Calculated properties

rhenium segregated at the Mo(001)∥TiN(001) coincidence interface, energetically preferred site, 0.79 nm² of interface per solute atom, 8:9 surface cells matched at 45°, mismatch strain of -0.7% and -0.7% taken up by TiN by r²SCAN (remark: an idealized interface, with no sites tried inside the TiN) → r_min(Re–Ti) measured from the solute 2.48 angstrom, r_min(Re–Mo) measured from the solute 2.61 angstrom, Bader charge of the Re solute -0.98 e, Voronoi cell volume of the Re solute 14.9 Å³